Calculated properties

Q: What does DFT (PBE) give for CuFeBr4 [Cmmm]?
A: The cell volume per atom is 26.5 Å^3/atom.

Task: estimate the PET-MAD-S 1.6+D3(BJ) (machine-learned potential) result for Li2CuSb [F-43m] (+1% biaxial strain in the (001) plane).
Answer: lowest zone-center optical phonon frequency (negative if imaginary) 132.2 1/cm

Task: estimate the DFT (PBE) result for TaSbS5 [Cmcm].
Answer: electronic density of states near the Fermi level (within about 0.4 eV) 0.668 states/eV per atom

Task: estimate the DFT (PBE) result for BiTe [Fm-3m].
Answer: electronic density of states near the Fermi level (within about 0.2 eV) 0.832 states/eV per atom

Q: What does r²SCAN+D4 give for CdMg4S3Se2 [R3m]?
A: The cell volume per atom is 24.3 Å^3/atom.

Task: estimate the DFT (r2SCAN) result for 3C-BaRuO3 (remark: doubtful).
Answer: electronic density of states near the Fermi level (within about 0.2 eV) 0.251 states/eV per atom, arithmetic mean of the Voigt and Reuss shear moduli 102.1 GPa, modulus of elasticity (Hill average) 255.7 GPa, elastic tensor component C11 326.7 GPa, elastic tensor component C12 94.79 GPa and elastic tensor component C44 93.75 GPa

Task: estimate the DFT (PBEsol) result for HfTiSn2S8 [C2/m] (+3% shear strain between [100] and [010]) (remark: doubtful: the gap is so narrow that the bands may be crossed or inverted).
Answer: calculated energy gap 0.07 eV

Q: What does AM05 give for CoAlO3 [R-3]?
A: The electron band mass is 1.66 m_e.

Q: What does DFT (PBE) give for ordered Zr0.5Ti0.5O2 [Pmn21]?
A: The distance from titanium to the furthest atom in its first coordination sphere is 2.056 Å.

Q: What does r²SCAN+rVV10 give for ZrSeTe [P3m1]?
A: The electronic density of states near the Fermi level (within about 0.2 eV) is 0.188 states/eV per atom and the mean magnitude of the group velocity on the Fermi surface is 4.030 10⁵ m/s.

Task: estimate the rev-vdW-DF2 result for SnO [P4/nmm] (on the lattice of PbO).
Answer: elastic tensor component C33 11.48 GPa, elastic tensor component C44 14.33 GPa and Poisson's ratio (Voigt–Reuss–Hill average) 0.129

Task: estimate the PBE+D3(BJ) result for ordered AlTe0.5Se0.25S0.25 [P3m1] (at 0.5 GPa).
Answer: cell volume per atom 26.1 Å^3/atom

Task: estimate the r²SCAN+D3(BJ) result for ordered Ga0.5Al0.5Sb0.75As0.25 [Fmm2] (remark: doubtful: it includes the strain energy of another functional's geometry).
Answer: ΔEf -0.29 eV per atom

Task: estimate the DFT (PBEsol) result for LiBaCl3 [Pm-3m].
Answer: arithmetic mean of the Voigt and Reuss shear moduli 23.55 GPa, modulus of elasticity (Hill average) 58.83 GPa, elastic tensor component C11 74.00 GPa, elastic tensor component C12 21.59 GPa and elastic tensor component C44 21.93 GPa

Task: estimate the PET-OMat-S (machine-learned potential) result for MgRuO3 [R-3].
Answer: elastic tensor component C44 76.69 GPa, Poisson's ratio (Voigt–Reuss–Hill average) 0.349, longitudinal acoustic velocity (polycrystalline average) 6.325 km/s, isotropic aggregate VS 3.043 km/s and Debye temperature ΘD from the average sound velocity 461.5 K

Q: What does DFT (r2SCAN) give for ordered RuGe0.25Si0.75 [R3] (remark: doubtful: the gap is so narrow that the bands may be inverted)?
A: The electron band mass is 1.16 m_e.